DFT results

Calculations on glassy Hf₀.₄₅Zr₀.₂₃Si₀.₁₈Al₀.₁₄O₁.₃₃₃N₀.₃₉₈ with r²SCAN+rVV10 (remark: a learned potential made the glass; this method failed its lab check; its conductivities tend to be low) yield a κAF at 600 K of 0.963 W/m-K. Calculations on glassy Ge₉In₇Te₇₂S₁₂ with r²SCAN+rVV10 (remark: a learned potential made the glass; this method failed its lab check; its conductivities tend to be low) yield a κAF at 100 K of 0.124 W/m-K, a κAF at 150 K of 0.128 W/m-K, a κAF at 200 K of 0.130 W/m-K, a κAF at 250 K of 0.131 W/m-K, a κAF at 400 K of 0.131 W/m-K and a κAF at 500 K of 0.132 W/m-K. Calculations on glassy Ge₁₈Sn₁₃Sb₆Se₆₃ with r²SCAN+rVV10 (remark: a learned potential made the glass; this method failed its lab check; its conductivities tend to be low) yield a κAF at 600 K of 0.159 W/m-K. With r²SCAN+rVV10, we obtain for glassy Si₆₂N₃₈ (2.305 g/cm3) (remark: a learned potential made the glass; this method failed its lab check; its conductivities tend to be low) a κAF at 600 K of 0.941 W/m-K. With r²SCAN+rVV10, we obtain for glassy 57Al₂O₃-43Bi₂O₃ (mol%) (remark: a learned potential made the glass; this method failed its lab check; its conductivities tend to be low) a κAF at 600 K of 0.801 W/m-K. With r²SCAN+rVV10, we obtain for amorphous Ta76Si24 oxide (remark: a learned potential made the glass; this method failed its lab check; its conductivities tend to be low) a κAF at 100 K of 0.327 W/m-K, a κAF at 150 K of 0.435 W/m-K, a κAF at 200 K of 0.511 W/m-K, a κAF at 250 K of 0.569 W/m-K, a κAF at 400 K of 0.676 W/m-K and a κAF at 500 K of 0.715 W/m-K. Calculations on glassy 69.2HfO₂-20.9TiO₂-9.9Al₂O₃ (mol%) with r²SCAN+rVV10 (remark: a learned potential made the glass; this method failed its lab check; its conductivities tend to be low) yield a κAF at 600 K of 1.06 W/m-K. Calculations on amorphous H30B29N21Si20 at 1.978 g/cm³ with r²SCAN+rVV10 (remark: a learned potential made the glass; this method failed its lab check; its conductivities tend to be low) yield a κAF at 600 K of 0.861 W/m-K.